Simulation summary

Ti$_6$PdIn [Pm$\bar{3}$, cubic] / r2SCAN meta-GGA / states at the Fermi level 1.05 per eV per atom
Mn$_2$NbV$_3$(PO$_4$)$_6$ [P1, triclinic] / r2SCAN+U / distance to the next valence band of its spin 0.01 eV
Ba$_3$Au$_4$P$_2$ [C2/m, monoclinic] / r2SCAN+rVV10 / plasma frequency 3.36 eV / rms Fermi velocity 7.82 ×10⁵ m/s / resistivity times mean free path 35.0 ×10⁻¹⁶ Ω m² / lowest plasma frequency 0.69 eV / highest plasma frequency 4.57 eV / resistivity times mean free path along best axis 20.2 ×10⁻¹⁶ Ω m²
Ti$_3$Ni$_4$Bi$_4$ [I$\bar{4}$2m, tetragonal] / r2SCAN meta-GGA / r2SCAN gap without the coupling 0.59 eV